DFT results

transition-state theory on r2SCAN+rVV10 with PBEsol's prefactor gives an isolated Ni adatom on Rh(110) (remark: this method missed its lab check on barriers; the slab's magnetism may be an artefact) a rate per path of hopping in the second easiest direction (25 °C) of 3.5e-11 s⁻¹, a rate per path of hopping in the second easiest direction (100 °C) of 1.4e-06 s⁻¹, a rate per path of hopping in the second easiest direction (250 °C) of 0.23 s⁻¹ and a rate per path of hopping in the second easiest direction (400 °C) of 180 s⁻¹.

transition-state theory on PBEsol with r2SCAN+rVV10's prefactor gives a single Bi adatom on uncoated InAs(110) (remark: the same calculation in r2SCAN+rVV10 missed its lab check on barriers) a rate per path of hopping in the second easiest direction (25 °C) of 7.9e-05 s⁻¹, a rate per path of hopping in the second easiest direction (100 °C) of 0.16 s⁻¹, a rate per path of hopping in the second easiest direction (250 °C) of 930 s⁻¹ and a rate per path of hopping in the second easiest direction (400 °C) of 110000 s⁻¹.